Simulation summary

r2SCAN+U with independent particles and HSE06's gap, where absorption reaches 1 per μm gives Co15Sn(CO3)16 (space group R-3) (gap: HSE06, wavelength: 589, thickness: 500) (remark: by direct transitions alone, 0.13 eV above the indirect gap) a photon energy at which the absorption coefficient reaches 1 μm⁻¹ of 3.39 eV.

r2SCAN with independent particles and HSE06's gap, where absorption reaches 1 per μm gives CuAu-ordered GaAs0.5P0.5 (gap: HSE06, wavelength: 589, thickness: 500) (remark: by direct transitions alone, 0.14 eV above the indirect gap) a photon energy at which the absorption coefficient reaches 1 μm⁻¹ of 2.03 eV.